r²SCAN+rVV10//rev-vdW-DF2 gives CHCHCH* → C2H2* + CH* on Ir(100) (remark: the same calculation in rev-vdW-DF2 missed its lab check) an activation barrier from the adsorbed reactant of 0.93 eV.
rev-vdW-DF2 predicts that SiH(CH3)3* → Si(CH3)3* + H* on Ru(0001) precovered with 5.9 Cl/nm² (1.02 nm² of surface per periodic cell) (remark: this method missed its lab check on clean surfaces' barriers) has an activation barrier from the adsorbed reactant of 0.26 eV.
rev-vdW-DF2 predicts that the reaction Rh(EtCp)(chd)* → Rh(cyclo[CH2CHCHCHCHCH])(EtCp)* + H* on Rh(211) precovered with 1.1 (EtCp) per nm² (1.78 nm² cell, chd: 1,3-cyclohexadiene) (remark: this method missed its lab check on clean surfaces' barriers; an adsorbate's ring lies on the surface, and has nearly left its metal) has an activation barrier from the adsorbed reactant of 0.57 eV.
rev-vdW-DF2 predicts that SiH3CH3* dissociating into SiH2CH3* and H* on Ni/Si-terminated NiSi (111) precovered with 1.9 1-dimethylamino-2-propoxide per square nanometre (1.54 nm² cell, dmap: 1-dimethylamino-2-propoxide) (remark: this method missed its lab check on clean surfaces' barriers; an adsorbed state may be short-lived; the layer has a lower arrangement that the search missed; the saddle has no imaginary mode on a rigid slab; the barrier may be too low, as DFT didn't follow the whole path; the top lies below the separated reactants or products) has an activation barrier from the adsorbed reactant of -0.02 eV.
RPBE//rev-vdW-DF2 gives the reaction Si2Cl6* → 2 SiCl3* on Si-terminated IrSi(011) (axes b < a < c) precovered with 2.5 CH2CHCH2 per nm² (1.57 nm² of surface per periodic cell) (remark: the barrier may be too high, as the path starts above the reactants' lowest state; the barrier may be too low, as DFT didn't follow the whole path; the reactant is unbound in this method, so this means little) an activation barrier from the adsorbed reactant of 3.24 eV.
optB88-vdW//rev-vdW-DF2 predicts that the reaction Mo(CH2CHCH2)4* → Mo(CH2CHCH2)3* + CH2CHCH2* on Mo(110) precovered with 11.4 O per nm² (1.75 nm² cell) (remark: the same calculation in rev-vdW-DF2 missed its lab check on clean surfaces' barriers; the layer has a lower arrangement that the search missed) has an activation barrier from the adsorbed reactant of 1.88 eV and an energy of the transition state relative to the gas-phase reactant of 0.65 eV.
r²SCAN+rVV10//rev-vdW-DF2 predicts that the loss of SiCl2 from cyclo[C(CH2CH3)(SiCl2)CHCHCHCH](a) to give EtCp(a) + SiCl2(a) on CoSi2 (Co/Si-terminated (110) surface) (remark: the same calculation in rev-vdW-DF2 missed its lab check) has an activation barrier from the adsorbed reactant of 0.83 eV.
optB88-vdW//rev-vdW-DF2 predicts that the reaction AlCpI* → AlI* + (Cp)* on Al/Cu-terminated η2-CuAl(001) (axes b < c < a) (remark: the same calculation in rev-vdW-DF2 missed its lab check; an adsorbate has partly split; the saddle has no imaginary mode on a rigid slab) has an activation barrier from the adsorbed reactant of 0.10 eV.
optB88-vdW//rev-vdW-DF2 predicts that the reaction Cu(cyclo[CH2CH2CHCHCH2CHCHCH])* → Cu* + cyclo[CH2CH2CHCHCH2CHCHCH]* on Al/Cu-terminated θ-CuAl2(101) (remark: the same calculation in rev-vdW-DF2 missed its lab check; the saddle has no imaginary mode on a rigid slab; the surface itself rearranges) has an activation barrier from the adsorbed reactant of 0.45 eV.
optB88-vdW//rev-vdW-DF2 gives the dissociation of adsorbed CHNH2 into adsorbed NH2 and CH on the Si-terminated Mo5Si3(110) surface (remark: the same calculation in rev-vdW-DF2 missed its lab check) an activation barrier from the adsorbed reactant of 0.73 eV.
rev-vdW-DF2 predicts that the dissociation of adsorbed Al(CH3)2Cl into adsorbed Al(CH3)Cl and CH3 on the Al/Ni-terminated NiAl(110) surface bearing 3.2 CH2CHCH2 per nm² (0.94 nm² of surface per periodic cell) (remark: this method missed its lab check on clean surfaces' barriers; the barrier may be too high, as the path starts above the reactants' lowest state; the saddle has no imaginary mode on a rigid slab) has an activation barrier from the adsorbed reactant of 0.66 eV, an energy of the transition state relative to the gas-phase reactant of -0.46 eV and an energy of the transition state less that on the clean surface, both relative to the gas of 0.43 eV.
RPBE//rev-vdW-DF2 gives the reaction RuCp2* → Ru(cyclo[CCHCHCHCH])(Cp)* + H* on Al-terminated RuAl(100) precovered with 16.1 H per nm² (1.61 nm² of surface per periodic cell) (remark: the barrier may be too high, as the path starts above the reactants' lowest state; the barrier may be too low, as DFT didn't follow the whole path) an activation barrier from the adsorbed reactant of 1.05 eV.